Computed values

- Mn4Pd5In (#47): r2SCAN electrons per atom (filled shells, Mn 3d) 5.4, band centre from the Fermi level (filled shells, Mn 3d) -3.76 eV, electrons per atom (filled shells, Pd 4d) 9.4, band centre from the Fermi level (filled shells, Pd 4d) -3.64 eV, electrons per atom (filled shells, In 5s) 1.1, band centre from the Fermi level (filled shells, In 5s) -6.71 eV